Calculated properties

Compound, Space group, System, Method, Remark, Result
amorphous oxide with a metal composition of In:Ga:Zn = 3:1:2, -, "Ga atom (with a share of the trapped electrons; neighbours O at 1.85, 1.88 and 1.90 Å; nearest metal In at 2.55 Å; 1.7 Å from the defect) at an O vacancy (charge 0; the missing O was bonded to 1 In, 1 Ga and 2 Zn; nearest metals Ga at 1.7 Å, In at 1.9 Å, Zn at 2.4 Å, Zn at 2.9 Å and Zn at 2.9 Å)", HSE06 ΔSCF on r²SCAN geometries, not checked against measurements; a learned potential made the glass; includes a lasting rearrangement of the glass, Ga 2p BE shift vs. mean Ga BE of the defect-free film -0.18 eV
amorphous oxide with a metal composition of In:Ga:Zn = 5:1:3, -, "Ga atom (neighbours O at 1.80, 1.84 and 1.91 Å; H at 1.65 Å; nearest metal Zn at 3.15 Å; 1.65 Å from the defect) at an O vacancy holding one H (charge -1; as H on metal; the missing O was bonded to 2 In, 1 Ga and 1 Zn; nearest metals Ga at 2.0 Å, In at 2.2 Å, In at 2.2 Å, Zn at 2.3 Å and In at 3.4 Å)", HSE06 ΔSCF on r²SCAN geometries, "not checked against measurements; a learned potential made the glass; it may ionize in a larger cell; metals trap two of the electrons, and in HSE06 such forms are almost never as stable as charge +1; without the cell's charged background, about 0.2 eV higher per unit of positive charge", Ga 2p BE shift vs. mean Ga BE of the defect-free film -0.24 eV
epitaxial Al0.25Ga0.75N constrained to the in-plane lattice of its GaN(0001) substrate, -, Ga atom (bonded to 4 N at 1.93 to 1.95 Å; 2.4 Å from the defect's centre; 6.1 Å into the GaN from the interface at the Ga face (0001) of GaN) at interstitial H (charge +1; 5.4 Å into the GaN from the interface at the N face (000-1) of GaN) in a stack, r²SCAN ΔSCF on HSE06 geometries, atoms' shifts narrowly missed their lab check; one small model of the interface; the alloy is an ordered stand-in, shift in the gallium 2p core-electron binding energy from its mean inside the pristine GaN 0.40 eV
amorphous InGaZnO4 quenched at 3 K/ps, -, "Ga atom (neighbours O at 1.87, 1.89 and 1.91 Å; H at 1.56 Å; nearest metal In at 2.91 Å; 1.53 Å from the defect) at an O vacancy holding one H (charge +1; as H on metal; the missing O was bonded to 1 Ga and 2 Zn; nearest metals Ga at 1.5 Å, Zn at 2.0 Å, Zn at 2.6 Å, Ga at 2.9 Å and Ga at 2.9 Å)", LAK ΔSCF on r²SCAN geometries, "not checked against measurements; a learned potential made the glass; includes a lasting rearrangement of the glass; without the cell's charged background, about 0.2 eV higher per unit of positive charge", Ga 2p BE shift vs. mean Ga BE of the defect-free film 0.05 eV
amorphous oxide with a metal composition of In:Ga:Zn = 4:1:1, -, "Ga atom (neighbours O at 1.83, 1.84 and 1.91 Å; H at 1.57 Å; nearest metal Ga at 2.98 Å; 1.57 Å from the defect) at an O vacancy holding one H (charge -1; as H on metal; the missing O was bonded to 2 In and 1 Ga; nearest metals In at 1.7 Å, In at 1.8 Å, In at 2.1 Å, In at 3.0 Å and In at 3.6 Å)", r²SCAN ΔSCF, "not checked against measurements; a learned potential made the glass; it may ionize in a larger cell; metals trap two of the electrons, and in HSE06 such forms are almost never as stable as charge +1; without the cell's charged background, about 0.2 eV higher per unit of positive charge", Ga 2p BE shift vs. mean Ga BE of the defect-free film -0.25 eV
amorphous Ga-Zn oxide (Ga:Zn = 5:1), -, "Ga atom (neighbours O at 1.88, 1.91, 2.04 and 2.07 Å; H at 1.59 Å; nearest metal Ga at 2.90 Å; 1.58 Å from the defect) at an O vacancy holding one H (charge -1; as H on metal; the missing O was bonded to 3 Ga; nearest metals Ga at 1.5 Å, Ga at 1.7 Å, Ga at 1.9 Å, Ga at 3.3 Å and Ga at 3.5 Å)", r²SCAN ΔSCF, "not checked against measurements; a learned potential made the glass; metals trap two of the electrons, and in HSE06 such forms are almost never as stable as charge +1; without the cell's charged background, about 0.2 eV higher per unit of positive charge", Ga 2p BE shift vs. mean Ga BE of the defect-free film -0.34 eV
amorphous oxide with a metal composition of In:Ga:Zn = 1:3:6, -, "Ga atom (with a share of the trapped electrons; neighbours O at 1.84, 1.93 and 1.95 Å; nearest metal Zn at 2.34 Å; 1.53 Å from the defect) at an O vacancy (charge 0; the missing O was bonded to 1 Ga and 2 Zn; nearest metals Ga at 1.5 Å, Zn at 1.6 Å, Zn at 2.6 Å, Ga at 2.9 Å and Zn at 3.7 Å)", r²SCAN ΔSCF, not checked against measurements; a learned potential made the glass; includes a lasting rearrangement of the glass, Ga 2p BE shift vs. mean Ga BE of the defect-free film -0.91 eV
amorphous oxide with a metal composition of In:Ga:Zn = 2:2:1, -, "Ga atom (neighbours O at 1.80, 1.82, 1.85 and 1.93 Å; nearest metal In at 2.97 Å), defect-free, quenched sample 1", HSE06 ΔSCF on r²SCAN geometries, not checked against measurements; a learned potential made the glass, Ga 2p BE shift vs. mean Ga BE of the defect-free film -0.01 eV
amorphous oxide with a metal composition of In:Ga:Zn = 1:2:1, -, "Ga atom (neighbours O at 1.81, 1.83 and 1.92 Å; H at 1.58 Å; nearest metal Zn at 2.78 Å; 1.58 Å from the defect) at an O vacancy holding two H (charge +2; as one H on metal and a hydroxyl; the missing O was bonded to 1 In, 2 Ga and 1 Zn; nearest metals Ga at 1.7 Å, Ga at 2.2 Å, In at 2.4 Å, Zn at 2.5 Å and Zn at 3.6 Å)", HSE06 ΔSCF on r²SCAN geometries, "not checked against measurements; a learned potential made the glass; without the cell's charged background, about 0.2 eV higher per unit of positive charge", Ga 2p BE shift vs. mean Ga BE of the defect-free film -0.23 eV
amorphous oxide with a metal composition of In:Ga:Zn = 1:4:1, -, "Ga atom (with a share of the trapped electrons; neighbours O at 1.91, 1.99, 2.05 and 2.06 Å; nearest metal Ga at 2.51 Å; 1.42 Å from the defect) at an O vacancy (charge 0; the missing O was bonded to 3 Ga; nearest metals Ga at 1.4 Å, Ga at 1.6 Å, Ga at 2.1 Å, Ga at 2.8 Å and Ga at 3.4 Å)", LAK ΔSCF on r²SCAN geometries, not checked against measurements; a learned potential made the glass, Ga 2p BE shift vs. mean Ga BE of the defect-free film -0.41 eV
amorphous Ga-Zn oxide (Ga:Zn = 2:1), -, "Ga atom (with a share of the trapped electrons; neighbours O at 1.94, 1.95 and 2.05 Å; nearest metal Zn at 2.42 Å; 4.25 Å from the defect) at interstitial H (charge -1; as a hydroxyl; nearest metals Zn at 2.6 Å, Zn at 2.6 Å, Zn at 2.6 Å, Zn at 2.7 Å and Zn at 2.7 Å)", HSE06 ΔSCF on r²SCAN geometries, "not checked against measurements; a learned potential made the glass; metals trap two of the electrons, and in HSE06 such forms are almost never as stable as charge +1; includes a lasting rearrangement of the glass; without the cell's charged background, about 0.2 eV higher per unit of positive charge", Ga 2p BE shift vs. mean Ga BE of the defect-free film -0.56 eV
amorphous oxide with a metal composition of In:Ga:Zn = 2:1:1, -, "Ga atom (neighbours O at 1.84, 1.86, 1.86 and 1.87 Å; nearest metal In at 2.94 Å), defect-free, quenched sample 7", LAK ΔSCF on r²SCAN geometries, not checked against measurements; a learned potential made the glass, Ga 2p BE shift vs. mean Ga BE of the defect-free film -0.15 eV
amorphous oxide with a metal composition of In:Ga:Zn = 2:1:3, -, "Ga atom (neighbours O at 1.81, 1.84 and 1.87 Å; H at 1.58 Å; nearest metal Zn at 2.93 Å; 1.58 Å from the defect) at interstitial H (charge -1; as H on metal; nearest metals Ga at 1.6 Å, Ga at 2.0 Å, Zn at 2.6 Å, Zn at 3.1 Å and In at 3.3 Å)", LAK ΔSCF on r²SCAN geometries, "not checked against measurements; a learned potential made the glass; usually not the lowest form at this charge; without the cell's charged background, about 0.2 eV higher per unit of positive charge", Ga 2p BE shift vs. mean Ga BE of the defect-free film -0.29 eV
monoclinic Ga2O3, -, "Zr_{Ga}, charge +1, on the Ga site with 6 O at 1.94 to 2.07 Å, atom: Ga with 4 O at 1.82 to 1.86 Å, 3.3 Å from the defect", r²SCAN ΔSCF, "such values missed their lab check, which had only other elements", "Ga 2p BE shift referenced to the same crystallographic site in the pristine host 0.48 eV; Ga 2p core-level shift with respect to the site-averaged pristine bulk value 0.53 eV; initial-state term of ΔE_B(Ga 2p) (defective minus perfect crystal, same site) 0.50 eV; final-state term of the Ga 2p CLS (referenced to the equivalent site in the defect-free bulk) -0.02 eV"
amorphous In-Ga-O with In:Ga = 1:2, -, "Ga atom (neighbours O at 1.83, 1.87 and 1.88 Å; H at 1.59 Å; nearest metal In at 2.86 Å; 1.59 Å from the defect) at an O vacancy holding two H (charge +2; as one H on metal and a hydroxyl; the missing O was bonded to 1 In and 2 Ga; nearest metals Ga at 1.8 Å, In at 2.1 Å, Ga at 2.2 Å, In at 3.3 Å and Ga at 3.6 Å)", HSE06 ΔSCF on r²SCAN geometries, "not checked against measurements; a learned potential made the glass; the structure isn't a minimum in HSE06; without the cell's charged background, about 0.2 eV higher per unit of positive charge", Ga 2p BE shift vs. mean Ga BE of the defect-free film -0.07 eV
amorphous oxide with a metal composition of In:Ga:Zn = 1:3:2, -, "Ga atom (neighbours O at 1.83, 1.85 and 1.92 Å; H at 1.57 Å; nearest metal Ga at 2.88 Å; 1.57 Å from the defect) at an O vacancy holding one H (charge -1; as H on metal; the missing O was bonded to 1 In and 3 Ga; nearest metals Ga at 1.8 Å, Ga at 2.2 Å, In at 2.2 Å, Ga at 2.4 Å and Ga at 3.0 Å)", r²SCAN ΔSCF, "not checked against measurements; a learned potential made the glass; metals trap two of the electrons, and in HSE06 such forms are almost never as stable as charge +1; includes a lasting rearrangement of the glass; without the cell's charged background, about 0.2 eV higher per unit of positive charge", Ga 2p BE shift vs. mean Ga BE of the defect-free film -0.19 eV
amorphous Ga-Zn-O with Ga:Zn = 1:2, -, metal with a share of the trapped electrons at interstitial H (charge -1; with two electrons trapped on metals), LAK ΔSCF on r²SCAN geometries, "not checked against measurements; a learned potential made the glass; without the cell's charged background, about 0.2 eV higher per unit of positive charge; some sites may ionize in a larger cell; some sites include a lasting rearrangement of the glass; most sites are probably less stable than at charge +1", ΔE_B(Ga 2p) relative to the Ga average in the defect-free film (mean of 5 sites where the atom is Ga) -0.95 eV; ΔE_B(Ga 2p) relative to the Ga average in the defect-free film (minimum of 5 Ga sites) -1.29 eV; XPS binding-energy shift of Ga 2p from the gallium average in the defect-free film (highest value among 5 sites where the probed atom is Ga) -0.63 eV; ΔE_B(Zn 2p) relative to the Zn average in the defect-free film (mean of 9 sites where the atom is Zn) -0.19 eV; ΔE_B(Zn 2p) relative to the Zn average in the defect-free film (minimum of 9 Zn sites) -0.48 eV; XPS binding-energy shift of Zn 2p from the zinc average in the defect-free film (highest value among 9 sites where the probed atom is Zn) 0.21 eV
amorphous Ga-Zn oxide (Ga:Zn = 1:5), -, "Ga atom (with a share of the trapped electrons; neighbours O at 1.83, 1.89 and 1.90 Å; nearest metal Zn at 2.60 Å; 1.55 Å from the defect) at an O vacancy (charge 0; the missing O was bonded to 1 Ga and 2 Zn; nearest metals Ga at 1.6 Å, Zn at 1.6 Å, Zn at 1.7 Å, Zn at 3.2 Å and Ga at 3.3 Å)", HSE06 ΔSCF on r²SCAN geometries, not checked against measurements; a learned potential made the glass, Ga 2p BE shift vs. mean Ga BE of the defect-free film -0.21 eV
amorphous HfO2/amorphous InGa3Zn2O8 heterostructure, -, Ga atom (bonded to 3 O at 1.82 to 1.87 Å and 1 N at 1.97 Å; bonded to the added N; 6.7 Å into the amorphous InGa3Zn2O8 from the interface) at an O vacancy with added N (charge +1; 6.7 Å into the amorphous InGa3Zn2O8 from the interface) in a stack, r²SCAN ΔSCF on HSE06 geometries, atoms' shifts narrowly missed their lab check; one small model of the interface; includes a wider rearrangement of the stack, defect-induced shift in the Ga 2p binding energy of the same atom 0.12 eV
amorphous In-Ga oxide (In:Ga = 1:1), -, "Ga atom (with a share of the trapped electrons; neighbours O at 1.87, 1.87 and 1.96 Å; nearest metal Ga at 2.50 Å; 1.51 Å from the defect) at an O vacancy (charge 0; the missing O was bonded to 3 Ga; nearest metals Ga at 1.5 Å, Ga at 1.7 Å, Ga at 2.5 Å, In at 3.0 Å and Ga at 3.3 Å)", r²SCAN ΔSCF, not checked against measurements; a learned potential made the glass, Ga 2p BE shift vs. mean Ga BE of the defect-free film -0.48 eV
amorphous oxide with a metal composition of In:Ga:Zn = 4:2:3, -, "Ga atom (neighbours O at 1.86, 1.87 and 1.88 Å; H at 1.56 Å; nearest metal In at 3.07 Å; 1.56 Å from the defect) at an O vacancy holding two H (charge 0; as two H on metals; the missing O was bonded to 2 In and 2 Ga; nearest metals Ga at 1.7 Å, Ga at 2.2 Å, In at 2.4 Å, In at 2.4 Å and Zn at 3.6 Å)", HSE06 ΔSCF on r²SCAN geometries, not checked against measurements; a learned potential made the glass, Ga 2p BE shift vs. mean Ga BE of the defect-free film 0.10 eV
amorphous In-Ga-O with In:Ga = 2:1, -, "Ga atom (with a share of the trapped electrons; neighbours O at 1.84, 1.90 and 1.96 Å; nearest metal In at 2.68 Å; 4.01 Å from the defect) at interstitial H (charge -1; as a hydroxyl; nearest metals In at 2.5 Å, Ga at 2.5 Å, In at 2.6 Å, In at 2.6 Å and In at 2.9 Å)", r²SCAN ΔSCF, "not checked against measurements; a learned potential made the glass; it may ionize in a larger cell; metals trap two of the electrons, and in HSE06 such forms are almost never as stable as charge +1; includes a lasting rearrangement of the glass; without the cell's charged background, about 0.2 eV higher per unit of positive charge", Ga 2p BE shift vs. mean Ga BE of the defect-free film -0.53 eV
amorphous oxide with a metal composition of In:Ga:Zn = 1:1:4, -, nearest metal to an H on metal at an O vacancy holding one H (charge +1), HSE06 ΔSCF on r²SCAN geometries, "not checked against measurements; a learned potential made the glass; without the cell's charged background, about 0.2 eV higher per unit of positive charge; some sites include a lasting rearrangement of the glass", ΔE_B(Ga 2p) relative to the Ga average in the defect-free film (mean of 5 sites where the atom is Ga) 0.34 eV; ΔE_B(Ga 2p) relative to the Ga average in the defect-free film (minimum of 5 Ga sites) 0.11 eV; XPS binding-energy shift of Ga 2p from the gallium average in the defect-free film (highest value among 5 sites where the probed atom is Ga) 0.65 eV; ΔE_B(Zn 2p) relative to the Zn average in the defect-free film (mean of 6 sites where the atom is Zn) 0.37 eV; ΔE_B(Zn 2p) relative to the Zn average in the defect-free film (minimum of 6 Zn sites) 0.13 eV; XPS binding-energy shift of Zn 2p from the zinc average in the defect-free film (highest value among 6 sites where the probed atom is Zn) 0.63 eV
amorphous In-Ga-Zn oxide (In:Ga:Zn = 1:1:2), -, "Ga atom (with a share of the trapped electrons; neighbours O at 1.86, 1.93 and 1.99 Å; nearest metal Zn at 2.39 Å; 4.5 Å from the defect) at an O vacancy holding one H (charge -1; as H on metal; the missing O was bonded to 1 Ga and 2 Zn; nearest metals Zn at 1.6 Å, Zn at 1.9 Å, Ga at 2.0 Å, Zn at 2.9 Å and Ga at 3.3 Å)", r²SCAN ΔSCF, "not checked against measurements; a learned potential made the glass; it may ionize in a larger cell; metals trap two of the electrons, and in HSE06 such forms are almost never as stable as charge +1; without the cell's charged background, about 0.2 eV higher per unit of positive charge", Ga 2p BE shift vs. mean Ga BE of the defect-free film -0.73 eV
amorphous In-Ga-O with In:Ga = 1:5, -, "Ga atom (neighbours O at 1.86, 1.87, 1.89, 2.07 and 2.21 Å; nearest metal Ga at 2.72 Å; 3.47 Å from the defect) at interstitial H (charge +1; as a hydroxyl; nearest metals Ga at 2.3 Å, Ga at 2.6 Å, Ga at 2.6 Å, Ga at 2.7 Å and Ga at 2.9 Å)", HSE06 ΔSCF on r²SCAN geometries, "not checked against measurements; a learned potential made the glass; without the cell's charged background, about 0.2 eV higher per unit of positive charge", Ga 2p BE shift vs. mean Ga BE of the defect-free film 0.70 eV
zinc-blende GaAs, F-43m, "C on As's site next to interstitial H, charge 0, atom: Ga with 1 C at 2.04 Å and 3 As at 2.47 to 2.52 Å, 2.0 Å from the defect", HSE06 ΔSCF on r²SCAN geometries, "such values missed their lab check, which had only other elements; one k-point can split like atoms by about 0.3 eV", Ga 2p XPS chemical shift relative to the defect-free host -0.14 eV
HfO4Zr, "Pc, no. 7", "Ga_{Hf}–H_{i} pair, polar orthorhombic phase, Hf and Zr in alternate (001) planes, charge 0, atom: Ga with 6 O at 1.95 to 2.07 Å, part of the defect", PBEsol ΔSCF on r²SCAN geometries, "such values missed their lab check, which had only other elements", Ga 2p BE shift referenced to the gallium-on-hafnium defect with charge -1 0.16 eV
amorphous oxide with a metal composition of In:Ga:Zn = 3:2:1, -, "Ga atom (neighbours O at 1.81, 1.88, 1.88 and 1.88 Å; nearest metal Ga at 2.92 Å), defect-free, quenched sample 2", HSE06 ΔSCF on r²SCAN geometries, not checked against measurements; a learned potential made the glass, Ga 2p BE shift vs. mean Ga BE of the defect-free film -0.05 eV
Al2O3 on In0.5Ga0.5As(110), -, Ga atom (bonded to 3 As at 2.43 to 2.46 Å; 0.0 Å from the defect's centre; 1.3 Å into the In0.5Ga0.5As from the interface) at a Ga dangling bond (backed by three As) (charge +1; 1.3 Å into the In0.5Ga0.5As from the interface) in a stack, r²SCAN ΔSCF on HSE06 geometries, atoms' shifts narrowly missed their lab check; one small model of the interface; the alloy is an ordered stand-in, defect-induced shift in the Ga 2p binding energy of the same atom 1.12 eV
CuAu-type As2GaIn, -, "As_{Ga}, In and Ga in alternate (001) planes (the real alloy is mostly random), charge 0, atom: Ga with 4 As at 2.44 to 2.48 Å, 4.3 Å from the defect", PBEsol ΔSCF on r²SCAN geometries, "such values missed their lab check, which had only other elements; one k-point can split like atoms by about 0.3 eV", Ga 2p XPS chemical shift relative to the defect-free host -0.08 eV
wurtzite GaN, "P63mc, no. 186", "F_{N}–H_{i} pair, charge +1, atom: Ga with 3 N at 1.89 to 1.91 Å and 1 F at 1.93 Å, 1.9 Å from the defect", r²SCAN ΔSCF, "such values missed their lab check, which had only other elements", Ga 2p XPS chemical shift relative to the defect-free host 1.01 eV; initial-state Ga 2p binding-energy shift with respect to the pristine crystal 0.90 eV; final-state contribution to the Ga 2p core-level shift relative to the perfect crystal 0.11 eV
amorphous oxide with a metal composition of In:Ga:Zn = 5:1:6, -, "Ga atom (neighbours O at 1.81, 1.87, 1.93 and 1.98 Å; H at 1.83 Å; nearest metal In at 3.01 Å; 1.83 Å from the defect) at an O vacancy holding one H (charge +1; as H on metal; the missing O was bonded to 1 In, 1 Ga and 2 Zn; nearest metals Ga at 1.8 Å, Zn at 2.0 Å, In at 2.1 Å, Zn at 2.7 Å and Zn at 3.0 Å)", r²SCAN ΔSCF, "not checked against measurements; a learned potential made the glass; without the cell's charged background, about 0.2 eV higher per unit of positive charge", Ga 2p BE shift vs. mean Ga BE of the defect-free film 0.19 eV